DFT results

PET-OMat-S (machine-learned potential) predicts that tetragonal WFe2Ni (space group P4/mmm, tetragonal) (P = 7.5 GPa) (remark: without LO-TO splitting) has a top zone-centre optical mode of 290 cm⁻¹.

HSE06 hybrid DFT predicts that Nb2PdC (space group R-3m) (remark: without LO-TO splitting) has a top zone-centre optical mode of 674 cm⁻¹.

DFT (PBEsol) gives rhombohedral BiTlF6 (space group R-3, rhombohedral) (-1.2% equibiaxial strain in (10-10)) (remark: without LO-TO splitting) a top zone-centre optical mode of 504 cm⁻¹.

DFT (PBEsol) gives hexagonal KScPo2 (space group P63/mmc, hexagonal) (remark: without LO-TO splitting) a top zone-centre optical mode of 224 cm⁻¹.

r²SCAN+D4 gives monoclinic Cs4HCl2Br (space group P2/m, monoclinic) (remark: without LO-TO splitting) a top zone-centre optical mode of 431 cm⁻¹.

PET-OMat-S (machine-learned potential) predicts that Rb2NaLiS2 (space group P-4m2) (on the lattice of K2NaLiS2) (remark: without LO-TO splitting) has a top zone-centre optical mode of 310 cm⁻¹.

PET-OMat-S (machine-learned potential) predicts that 1T-PdTe2 (remark: without LO-TO splitting) has a top zone-centre optical mode of 177 cm⁻¹.

r2SCAN meta-GGA predicts that NiAg5 (space group Cmmm) (+1.5% biaxial strain in the (001) plane, other dimensions held) (remark: without LO-TO splitting) has a top zone-centre optical mode of 169 cm⁻¹.